First-principles data

r²SCAN gives Sr4O3 in C2/m (remark: the magnetic order is undecided) a magnetic moment per atom of 0.02 μ_B/atom. r2SCAN+rVV10 gives a (001) slab of keutschite (AgCu2AsS4) (remark: may be polar) an E_surf of 0.73 J m⁻².